Compound	System	Method	Remark	O 1s BE shift (initial state only) vs. mean O BE of the defect-free film [eV]	Initial-state O 1s core-level binding energy shift relative to the same atom in the defect-free structure [eV]
a-InGaZnO$_{4}$ at a low density of 5.24 g/cm³	O atom (bonded to 3 In and 1 Ga; 3.43 Å from the defect) at interstitial H (charge -1; as a hydroxyl; nearest metals In at 2.5 Å, In at 2.7 Å, Zn at 2.8 Å, In at 2.8 Å and In at 3.1 Å)	r²SCAN	not checked against measurements; a learned potential made the glass; metals trap two of the electrons, and in HSE06 such forms are almost never as stable as charge +1; includes a lasting rearrangement of the glass; without the cell's charged background, about 0.2 eV higher per unit of positive charge; with the core hole its sign may differ	0.45	0.10